Computed values

hybrid DFT (HSE06) predicts that a (100) slab of Ta-Ga-Al compound TaGa2Al [I4/mmm] (15.2 Å film) has a calculated bandgap of 0.0 eV.
DFT (PBEsol) predicts that Zn_Ga (5-fold site) in La-Ir-Pt-Ga compound LaIrPtGa2 [Cmme] (1 in 12) has a DOS near E_F (about ±0.4 eV) of 0.502 states/eV per atom.
DFT (LDA) gives neutral Sc_Ni in ScNi2P2 (scandium nickel phosphide) [I4/mmm] (25-atom cell) a DOS near E_F (about ±0.4 eV) of 0.418 states/eV per atom.
hybrid DFT (HSE06) predicts that neutral V_Zr (site 2 of 4) in HfZr4NbN6 (hafnium zirconium niobium nitride) [P3m1] (36-atom cell, from the pure elements) (remark: doubtful: it includes the strain energy of another functional's geometry) has an energy of formation of 2.8 eV.
DFT (r2SCAN) predicts that Cu_Si in η-Fe5Si3 (1 in 12) has a DOS near E_F (about ±0.4 eV) of 0.595 states/eV per atom, a spin polarisation near the Fermi level of -54.53 %, a net spin magnetization integrated over the cell of 40.8 μB and a largest local spin magnetic moment μ_spin of 2.873 μB.
DFT (r2SCAN) gives the (110) surface of CaHf4Zn5 [P4/mmm] (9.4 Å film) a DOS near E_F (about ±0.2 eV) of 0.679 states/eV per atom.
MACE-MPA-0 (machine-learned potential) predicts that a neutral H interstitial in YLuGe2O7 [C2] (33-atom cell, from the pure elements) has an energy of formation of 0.0 eV.
hybrid DFT (HSE06) predicts that a (100) slab of VO2 (vanadium oxide) [P-1] (9.2 Å film) has a largest local spin magnetic moment μ_spin of 1.454 μB.